DFT results

| Crystal | Case | Method | Remark | Log10 of the zero-point-corrected forward rate per second (at 125 °C) | Log10 of the zero-point-corrected forward rate per second (at 400 °C) | Log10 of the zero-point-corrected reverse rate per second (at 125 °C) | Log10 of the zero-point-corrected reverse rate per second (at 400 °C) |
|---|---|---|---|---|---|---|---|
| C DB backed by three Si atoms near the interface of SiO$_{2}$ with the polar faces of 4H-SiC, interface model 3 | 0.7 Å into the 4H-SiC from interface 2, the C face, (000-1), of 4H-SiC against SiO2, total charge 0, reaction: C• + H2 → C-H + H | LC-ωPBE + transition-state theory with a kT/h prefactor | one path at one site in one model; the same calculation in HSE06 missed its lab check | 9.6 | 11.2 | 8.9 | 10.7 |
| a Si dangling bond (backed by two Si and one O) near the interface of SiO2 on Si(001) | 1.2 Å into the Si from interface 1, total charge 0, reaction: Si• + H2 → Si-H + H | HISS + transition-state theory with a kT/h prefactor | one path at one site in one model; the released atom ends up bonded, not free; the same calculation in HSE06 missed its lab check | 3.3 | 7.4 | -2.5 | 4.0 |